According to PBEsol on rescaled r2SCAN geometries, an excess argon atom in a-Ta36Si14N50 (averaged over supercells, no ZPE correction) (remark: not checked against measurements; the glass itself settled at a site, which makes this unsure; a most stable site has a host atom moved to another place, and a lower one may have been missed; a learned potential made the glass) has a dissolution energy at the most stable site per atom, from Ar gas of 2.33 eV.
According to r²SCAN, an excess argon atom in a-Ru50Ta50 (in one cell, at the most stable site, with nearby atoms Ru 2.44, Ru 2.67, Ta 2.67, Ru 2.75, Ta 2.75, Ta 2.77 Å away, without zero-point energy) (remark: not checked against measurements; a site's energy may be too low, if the glass itself settled; a most stable site has a host atom moved to another place, and a lower one may have been missed; a learned potential made the glass) has a dissolution energy at the most stable site per atom, from Ar gas of 6.21 eV.
According to PBEsol on rescaled r2SCAN geometries, an excess sulfur atom in a-Ti35Si22N43 (energetically most favourable site in one cell, with titanium neighbours 2.43, 2.55, 2.58 and 2.61 Å away, ZPVE omitted) (remark: not checked against measurements; a site's energy may be too low, if the glass itself settled; a learned potential made the glass) has a solution energy E_sol at the lowest-energy site (per atom, referenced to triplet S2 gas) of -3.24 eV.
According to RPBE on rescaled r2SCAN geometries, an excess oxygen atom in a-Ni55W45 (in one cell, at the most stable site, with nearby atoms W 2.07, W 2.07, Ni 2.09, W 2.09, W 2.23 Å away, without zero-point energy) (remark: not checked against measurements; the glass itself settled at a site, which makes this unsure; a most stable site has a host atom moved to another place, and a lower one may have been missed; a learned potential made the glass) has a solution energy E_sol at the lowest-energy site (per atom, referenced to triplet O2 gas) of -1.61 eV.